Computed values

Al5Ru in P2/m; r2SCAN; density of states within about 0.2 eV of the Fermi level 0.380 states/eV per atom
Nb3Ag2 in I4/mmm; optB88-vdW; density of states within about 0.2 eV of the Fermi level 0.706 states/eV per atom
Ru3Nb5 in P4/mmm; HSEsol; density of states within about 0.2 eV of the Fermi level 0.739 states/eV per atom
TiZrHf2N4 in Cmmm; LAK (remark: doubtful: the k-mesh, or the interpolation on it, may be too coarse); density of states within about 0.2 eV of the Fermi level 0.379 states/eV per atom
ZnTi in P4/mmm; optB88-vdW; density of states within about 0.2 eV of the Fermi level 1.121 states/eV per atom; mean Fermi velocity 3.060 10⁵ m/s; Drude plasma energy (mean over directions) 4.751 eV; Drude plasma energy (in the basal plane) 5.126 eV; Drude plasma energy (along c) 3.894 eV; resistivity times mean free path, ρλ (mean over directions) 8.109 10⁻¹⁶ Ω m²
Ru3Nb2Al in P4/mmm; optB88-vdW; density of states within about 0.2 eV of the Fermi level 0.886 states/eV per atom
RuCuAg2 in I-4m2; MS-PBEl; density of states within about 0.2 eV of the Fermi level 0.707 states/eV per atom; mean Fermi velocity 3.230 10⁵ m/s; spin polarisation near the Fermi level -53.05 %; largest spin moment on one atom 1.666 μB
Fe2Ba2OSe2F2 in I4/mmm; optB88-vdW; density of states within about 0.2 eV of the Fermi level 0.404 states/eV per atom; spin polarisation near the Fermi level -49.96 %; largest spin moment on one atom 3.399 μB
Bi3Sn4Cs in P4/mmm; HSE06; density of states within about 0.2 eV of the Fermi level 0.359 states/eV per atom
PdV5 in P4/mmm, on the lattice of Ti5Pd; r2SCAN; density of states within about 0.2 eV of the Fermi level 1.357 states/eV per atom
Au3Ru in Pm-3m, on the lattice of RuPt3; HISS+SOC; density of states within about 0.2 eV of the Fermi level 0.801 states/eV per atom; mean Fermi velocity 3.531 10⁵ m/s
GaNiPt2 in P4/mmm; HSE12s (remark: doubtful: the run may have ended in a false, metastable or unconverged electronic or spin state); density of states within about 0.2 eV of the Fermi level 0.225 states/eV per atom; spin polarisation near the Fermi level -28.37 %; largest spin moment on one atom 1.555 μB
Zn5Rh3 in Cmmm; LDA; density of states within about 0.2 eV of the Fermi level 0.303 states/eV per atom
MoRh in Cmmm, on the lattice of VRh; HSE06; density of states within about 0.2 eV of the Fermi level 0.591 states/eV per atom; mean Fermi velocity 4.454 10⁵ m/s
Cu2Ag3Zr3 in P-62m; HSE06; density of states within about 0.2 eV of the Fermi level 0.755 states/eV per atom
orthorhombic MoB, -0.5% biaxial strain in the (010) plane; r2SCAN; density of states within about 0.2 eV of the Fermi level 0.427 states/eV per atom; mean Fermi velocity 6.142 10⁵ m/s; energy relative to the unstrained cell 0.928 meV/atom; mean in-plane stress, positive in tension -2.993 GPa